Calculated properties

Q: What does r2SCAN+rVV10 give for nitrogen-modified NiSi(010) (initially bare, 7.1 adsorbed N/nm², Pnma indexing with b as the smallest lattice constant) (surface unit cell of 1.13 nm²) (remark: a rebuilt layer, which a real surface needn't reach; the starting surface has a lower form)?
A: The back-bond scission count per cell is 12.

Task: estimate the r2SCAN+rVV10 result for the β-Si3N4(10-10) surface with NH2 and NH densities of 4.5 and 4.5 per nm², after 3.0 HF per nm² were adsorbed (surface unit cell of 1.32 nm²).
Answer: back-bond scission count per cell 0

Q: What does r2SCAN+rVV10 give for α-quartz SiO2(10-10) with 7.6 vicinal silanols per nm², after adsorbing 6.1 HCl per nm² (surface unit cell of 1.31 nm²)?
A: The back-bond scission count per cell is 0.

Q: What does r2SCAN+rVV10 give for initially bare anatase TiO2(001), after replacing 3.1 O per nm² by 2 F each (1.28 nm² cell) (remark: the starting surface has a lower form)?
A: The back-bond scission count per cell is 0.

Q: What does r2SCAN+rVV10 give for bare Au(111) following fluorine adsorption, 10.3 × 10¹⁴ cm⁻² F added (surface unit cell of 0.87 nm²) (remark: a rebuilt layer, which a real surface needn't reach)?
A: The back-bond scission count per cell is 11.

Q: What does r2SCAN+rVV10 give for H-saturated Ge(111) (one H bonded to each top Ge atom) after 1.6 HF per nm² have been adsorbed (surface unit cell of 1.25 nm²) (remark: a rebuilt layer, which a real surface needn't reach)?
A: The back-bond scission count per cell is 1.

Task: estimate the r2SCAN+rVV10 result for initially bare hexagonal La2O3(0001), after adsorbing 3.3 HBr per nm² (1.20 nm² cell) (remark: a rebuilt layer, which a real surface needn't reach).
Answer: back-bond scission count per cell 15

Task: estimate the r2SCAN+rVV10 result for hydroxylated MgO(111), with 13.1 bridging OH per nm², after adsorbing 1.1 HCl per nm² (0.92 nm² cell).
Answer: back-bond scission count per cell 0

Q: What does r2SCAN+rVV10 give for GaN(10-10):NH2,H (one NH2 per top Ga, one H per top N) + 2.0 HCl nm⁻² (surface unit cell of 0.99 nm²)?
A: The back-bond scission count per cell is 0.

Task: estimate the r2SCAN+rVV10 result for Si(111)(2×2) + 1.3 F/nm², adsorbed on the bare adatom–rest-atom surface (surface unit cell of 1.53 nm²).
Answer: back-bond scission count per cell 0

Task: estimate the r2SCAN+rVV10 result for Cl-adsorbed In0.5Ga0.5As(110) (θ = 1.4 Cl/nm², initially adsorbate-free surface) (surface unit cell of 1.46 nm²) (remark: a rebuilt layer, which a real surface needn't reach; the alloy is an ordered stand-in).
Answer: back-bond scission count per cell 1

Task: estimate the r2SCAN+rVV10 result for initially bare α-Al2O3(1-102), after adsorbing 8.2 HBr per nm² (1.22 nm² cell) (remark: a rebuilt layer, which a real surface needn't reach).
Answer: back-bond scission count per cell 8